{"formula": "Rb4SSe(101) surface", "sg": "P4/mmm, no. 123", "case": "slab thickness = 18.0 Å", "xc": "HISS", "theoretical band gap [eV]": 2.85}
{"formula": "calcium gold nitride (Ca2AuN)", "sg": "Cmcm, no. 63", "case": "(110) surface plane, slab thickness = 6.8 Å", "xc": "r2SCAN", "mean distance to the nearest neighbour [Å]": 2.412, "distance between the film's outermost nuclei [Å]": 5.540, "shortest distance between two atoms [Å]": 2.190}
{"formula": "CaRh3Ga2", "sg": "P6/mmm", "case": "Zn substituting for Ga, 1 in 12", "xc": "r2SCAN+SOC", "density of states within about 0.4 eV of the Fermi level [states/eV per atom]": 0.561}
{"formula": "Zr2PdAl2", "sg": "P4/mbm", "case": "(100) surface, 16.2 Å film", "xc": "r2SCAN", "mean distance to the nearest neighbour [Å]": 2.625, "distance between the film's outermost nuclei [Å]": 15.07, "shortest distance between two atoms [Å]": 2.458}
{"formula": "In3Ga2PSb4(11-20) surface", "sg": "R3m, no. 160", "case": "slab thickness = 6.6 Å", "xc": "HSE06", "ionization potential [eV]": 5.10}
{"formula": "Sc2ZrIn", "sg": "I4/mmm", "case": "(100) surface, 8.8 Å film", "xc": "LDA", "remark": "doubtful: it includes the strain energy of another functional's geometry", "surface energy [J/m²]": 1.58}
{"formula": "magnesium mercury zinc selenide (MgHg2Zn2Se5)", "sg": "I-4m2, no. 119", "case": "Ca incorporated on the Mg sublattice, substitution level 1/5", "xc": "PBEsol", "substitution energy [eV]": -0.80}
{"formula": "Co-Pd compound Co5Pd2", "sg": "C2/m, no. 12", "xc": "PET-OMat-S (machine-learned potential)", "remark": "without LO-TO splitting", "highest zone-center phonon frequency [cm⁻¹]": 255}